First-principles data

Within r2SCAN+rVV10, a Fe2B(101) (I4/mcm)/BaNb4O6(100) (P4/mmm) stack is found to have a separation work of 3.16 J/m², a minimum atom–atom distance between film and substrate of 1.94 Å and a ΔΦ (Fe2B relative to BaNb4O6) of 0.921 eV.